DFT results

| Formula | Symmetry | System | Method | Remark | Result |
|---|---|---|---|---|---|
| CoAl | Pm-3m, #221 | uniaxial strain ⊥ (110), zero transverse strain | DFT (r2SCAN) | run without spin, though a magnetic state lies lower at the highest stress; past the first instability in r2SCAN | in-plane normal stress along [001] at maximum stress (tension positive) 11.5 GPa; in-plane normal stress component orthogonal to [001] at the stress maximum (positive if tensile) 9.12 GPa; d_min(Co–Al) at peak stress (neighbor pairs of the unstrained lattice) 2.44 Å; d_max(Co–Al) at peak stress over pairs that are neighbors at zero strain 2.85 Å; min. Co-Co distance at max. stress (neighbors defined at zero strain) 2.82 Å; maximum Co-Co distance at maximum stress among pairs that are neighbors at zero strain 3.18 Å |
| LiTaO3 | R3c | LiNbO3-type structure, in biaxial tension in (0001), equal strains in the plane, free along its normal | DFT (r2SCAN) | the structure may change to another form before the highest stress; past the first instability in r2SCAN | in-plane normal stress along [2-1-10] at maximum stress (tension positive) 26.8 GPa; in-plane normal stress component orthogonal to [2-1-10] at the stress maximum (positive if tensile) 26.8 GPa; d_min(Li–O) at peak stress (neighbor pairs of the unstrained lattice) 2.41 Å; d_max(Li–O) at peak stress over pairs that are neighbors at zero strain 3.19 Å; d_min(Ta–O) at peak stress (neighbor pairs of the unstrained lattice) 1.9 Å; d_max(Ta–O) at peak stress over pairs that are neighbors at zero strain 2.33 Å |